{"compound": "SrCu2(TeO3)2Cl2", "space_group": "P21", "method": "r2SCAN meta-GGA", "vibrational free energy (50 K) [meV/atom]": 53, "vibrational free energy (100 K) [meV/atom]": 50, "vibrational free energy (200 K) [meV/atom]": 35, "vibrational free energy (298 K) [meV/atom]": 12, "vibrational free energy (600 K) [meV/atom]": -98, "vibrational free energy (1000 K) [meV/atom]": -300}
{"compound": "C4H2KN3O", "space_group": "P21/c", "method": "r²SCAN+rVV10", "vibrational free energy (50 K) [meV/atom]": 154, "vibrational free energy (100 K) [meV/atom]": 152, "vibrational free energy (200 K) [meV/atom]": 143, "vibrational free energy (298 K) [meV/atom]": 128, "vibrational free energy (600 K) [meV/atom]": 56, "vibrational free energy (1000 K) [meV/atom]": -83}
{"compound": "NbP4O12", "space_group": "C2/c", "method": "r2SCAN meta-GGA", "vibrational free energy (50 K) [meV/atom]": 100, "vibrational free energy (100 K) [meV/atom]": 98, "vibrational free energy (200 K) [meV/atom]": 91, "vibrational free energy (298 K) [meV/atom]": 78, "vibrational free energy (600 K) [meV/atom]": 7, "vibrational free energy (1000 K) [meV/atom]": -136}
{"compound": "CuInF6", "space_group": "R-3", "method": "r2SCAN meta-GGA", "vibrational free energy (50 K) [meV/atom]": 54, "vibrational free energy (100 K) [meV/atom]": 52, "vibrational free energy (200 K) [meV/atom]": 40, "vibrational free energy (298 K) [meV/atom]": 20, "vibrational free energy (600 K) [meV/atom]": -79, "vibrational free energy (1000 K) [meV/atom]": -269}
{"compound": "scheelite-type AgTcO4", "space_group": "I41/a", "method": "r2SCAN meta-GGA", "vibrational free energy (50 K) [meV/atom]": 63, "vibrational free energy (100 K) [meV/atom]": 60, "vibrational free energy (200 K) [meV/atom]": 44, "vibrational free energy (298 K) [meV/atom]": 20, "vibrational free energy (600 K) [meV/atom]": -89, "vibrational free energy (1000 K) [meV/atom]": -288}
{"compound": "orthorhombic LaYO₃", "space_group": "Ibca", "method": "r2SCAN meta-GGA", "vibrational free energy (50 K) [meV/atom]": 52, "vibrational free energy (100 K) [meV/atom]": 51, "vibrational free energy (200 K) [meV/atom]": 40, "vibrational free energy (298 K) [meV/atom]": 20, "vibrational free energy (600 K) [meV/atom]": -79, "vibrational free energy (1000 K) [meV/atom]": -267}
{"compound": "cubic LuN", "space_group": "Fm3̄m", "method": "r2SCAN meta-GGA", "vibrational free energy (50 K) [meV/atom]": 54, "vibrational free energy (100 K) [meV/atom]": 52, "vibrational free energy (200 K) [meV/atom]": 40, "vibrational free energy (298 K) [meV/atom]": 19, "vibrational free energy (600 K) [meV/atom]": -82, "vibrational free energy (1000 K) [meV/atom]": -272}
{"compound": "monoclinic As₂Se₂S", "space_group": "C2/m", "method": "r²SCAN+rVV10", "vibrational free energy (50 K) [meV/atom]": 27, "vibrational free energy (100 K) [meV/atom]": 21, "vibrational free energy (200 K) [meV/atom]": -2, "vibrational free energy (298 K) [meV/atom]": -37, "vibrational free energy (600 K) [meV/atom]": -186, "vibrational free energy (1000 K) [meV/atom]": -443}
{"compound": "rhombohedral Zn₂FeRh₃O₈", "space_group": "R3̄m", "method": "r²SCAN+U", "vibrational free energy (50 K) [meV/atom]": 70, "vibrational free energy (100 K) [meV/atom]": 69, "vibrational free energy (200 K) [meV/atom]": 61, "vibrational free energy (298 K) [meV/atom]": 47, "vibrational free energy (600 K) [meV/atom]": -33, "vibrational free energy (1000 K) [meV/atom]": -193}
{"compound": "trigonal ordered MoTe₁.₅Se₀.₅", "space_group": "P3m1", "method": "r²SCAN+rVV10", "vibrational free energy (50 K) [meV/atom]": 31, "vibrational free energy (100 K) [meV/atom]": 27, "vibrational free energy (200 K) [meV/atom]": 8, "vibrational free energy (298 K) [meV/atom]": -22, "vibrational free energy (600 K) [meV/atom]": -156, "vibrational free energy (1000 K) [meV/atom]": -394}
{"compound": "CaAlSiO4F", "space_group": "C2/c", "method": "r2SCAN meta-GGA", "vibrational free energy (50 K) [meV/atom]": 86, "vibrational free energy (100 K) [meV/atom]": 85, "vibrational free energy (200 K) [meV/atom]": 79, "vibrational free energy (298 K) [meV/atom]": 68, "vibrational free energy (600 K) [meV/atom]": 0.0, "vibrational free energy (1000 K) [meV/atom]": -143}
{"compound": "monoclinic Ra₂MnCl₆", "space_group": "P2₁/c", "method": "r²SCAN+U+rVV10", "vibrational free energy (50 K) [meV/atom]": 23, "vibrational free energy (100 K) [meV/atom]": 17, "vibrational free energy (200 K) [meV/atom]": -8, "vibrational free energy (298 K) [meV/atom]": -44, "vibrational free energy (600 K) [meV/atom]": -199, "vibrational free energy (1000 K) [meV/atom]": -465}